We ran r²SCAN+rVV10, from the Fermi surface on molybdenum diphosphide [Cmc2₁, No. 36] and found that its ⟨ωp⟩ is 2.11 eV.
When L10 GaTi is calculated with r²SCAN, from the Fermi surface, the ⟨ωp⟩ is 5.04 eV.
We ran r²SCAN, from the Fermi surface on ScRu2P2 [I4/mmm] and found that its ⟨ωp⟩ is 4.38 eV.
When AgSnTe₂ [P4/mmm, No. 123] is calculated with r²SCAN+rVV10, from the Fermi surface, the ⟨ωp⟩ is 4.97 eV.
When Nb₇O₂₁Sr₆ [R3̄, No. 148] is calculated with r²SCAN, from the Fermi surface, the ⟨ωp⟩ is 3.73 eV.
We ran r²SCAN, from the Fermi surface on CdI2-type titanium ditelluride and found that its ⟨ωp⟩ is 3.01 eV.
We ran r²SCAN, from the Fermi surface on AlB2-type NbB2 [P6/mmm] and found that its ⟨ωp⟩ is 8.68 eV.
We ran r²SCAN+rVV10, from the Fermi surface on Bi₂HgSn₂ [I4/mmm, No. 139] and found that its ⟨ωp⟩ is 4.15 eV.
When TiTa3N4 [Pm-3m] is calculated with r²SCAN, from the Fermi surface, the ⟨ωp⟩ is 10.20 eV.
We ran r²SCAN, from the Fermi surface on PtSc₂ [Pnma, No. 62] and found that its ⟨ωp⟩ is 2.15 eV.
We ran r²SCAN, from the Fermi surface on N₄Sc₃Ti [Cmmm, No. 65] and found that its ⟨ωp⟩ is 4.77 eV.
We ran r²SCAN+rVV10, from the Fermi surface on Bi₂Pb₂Te₅ [P3̄m1, No. 164] and found that its ⟨ωp⟩ is 0.93 eV.